| Crystal | Space group | Theory | E_f [eV atom⁻¹] |
|---|---|---|---|
| orthorhombic LiAl₂PN₄ | Pmn2₁ | r2SCAN+rVV10 | -1.37 |
| triclinic Cd₂TaF₆ | P-1 | r2SCAN+rVV10 | -2.70 |
| Cs2Mo6Te3Se3 | P-6 | r2SCAN+rVV10 | -0.72 |
| orthorhombic NiPd₂Si₃ | Pnma | r2SCAN meta-GGA | -0.49 |